First-principles data

PBEsol+DMFT at 600 K with a fixed double counting, paramagnetic run on BaLaCoRuO6 (P21), double counting: fixed, kelvin: 600 finished: largest PM-state long-lived site magnetic moment along one axis calculated with DMFT = 2.72 Bohr magnetons, highest DMFT-calculated instantaneous local moment along the quantization axis = 2.78 Bohr magnetons